Simulation summary

Q: What does r2SCAN ΔSCF on r2SCAN+rVV10 geometries give for a C atom (in a molecule with no bond to the surface; bonded to 2 H, C and Si) of intact adsorbed (3-aminopropyl)triethoxysilane on low-cristobalite SiO₂ (101) facet terminated by single silanols at 4.9/nm² (surface coverage 0.61 nm⁻²) (remark: its lab check passed, but had no case like this)?
A: The C 1s BE (vs. E_vac of the adsorbate-free surface, one-point calibration to experiment) is 289.81 eV.

Task: estimate the PBEsol ΔSCF on r2SCAN+rVV10 geometries result for a C atom (in C6H18N3Zr; bonded to 3 H and N; one of 6 alike) of the adsorbed product of the step O-H* + Zr(NMe2)4 → O-Zr(NMe2)3* + HNMe2 on hydroxylated (1̄11) face of monoclinic-phase HfO₂ bearing 2.3 terminal and 2.3 bridging OH groups per square nanometer (surface coverage 0.76 nm⁻²) (remark: its lab check passed, but had no case like this; the product may have lower forms).
Answer: C 1s BE (vs. E_vac of the adsorbate-free surface, one-point calibration to experiment) 290.68 eV

Task: estimate the PBEsol ΔSCF on r2SCAN+rVV10 geometries result for a C atom (in C8H24N4Ta; bonded to 3 H and N; one of 8 alike) of reacted Ta(NMe2)5 (split into C8H24N4Ta (on Mo and O) and C2H6N (on Mo)) on Mo(110) surface with a 1/2 ML (2×1) oxygen overlayer in threefold sites (surface coverage 0.89 nm⁻²) (remark: its lab check passed, but had no case like this; other products may be lower).
Answer: binding energy of the C 1s photoemission line (zero at the Fermi level, calibrated using one measured line) 285.39 eV

Q: What does HSE06 ΔSCF on r2SCAN+rVV10 geometries give for a C atom (in CH3; bonded to 3 H, and to Si of the surface; one of 2 alike) of reacted InMe3 (split into CH3In (on Si) and 2 × CH3 (on Si)) on pristine p(2×2)-reconstructed Si(100) with buckled dimers (surface coverage 0.85 nm⁻²) (remark: its lab check passed, but had no case like this; other products may be lower)?
A: The C 1s BE (vs. E_vac of the adsorbate-free surface, one-point calibration to experiment) is 289.00 eV.

Q: What does r2SCAN ΔSCF on r2SCAN+rVV10 geometries give for a C atom (in C5HF6O2; bonded to H and 2 C) of reacted hexafluoroacetylacetone (enol) (split into C5HF6O2 (on Al) and H (on O)) on bare α-Al2O3(0001) (coverage 0.73 per nm²) (remark: its lab check passed, but had no case like this; other products may be lower; less sure, as electrons probably drifted into a level that the hole pulls down)?
A: The C 1s BE (vs. E_vac of the adsorbate-free surface, one-point calibration to experiment) is 290.88 eV.

Q: What does PBEsol ΔSCF on r2SCAN+rVV10 geometries give for a C atom (bonded to H and 2 C; one of 5 alike) of intact adsorbed aniline on Ru(0001)-p(2×2)-O (θ = 1/4, hcp sites) (surface coverage 0.99 nm⁻²) (remark: its lab check passed, but had no case like this)?
A: The binding energy of the C 1s photoemission line (zero at the Fermi level, calibrated using one measured line) is 284.32 eV.

Q: What does r2SCAN ΔSCF on r2SCAN+rVV10 geometries give for a C atom (in C10H10Co2O4; bonded to H, C and Co, and to Ir of the surface) of reacted dicobalt hexacarbonyl tert-butylacetylene (split into C10H10Co2O4 (on Ir), CO (on Ir and O) and CO2 (with O from the slab, with no bond to the surface)) on Ir(111), with a quarter layer of O in fcc hollows (2×2) (coverage 0.98 per nm²) (remark: its lab check passed, but had no case like this; other products may be lower)?
A: The binding energy of the C 1s photoemission line (zero at the Fermi level, calibrated using one measured line) is 283.03 eV.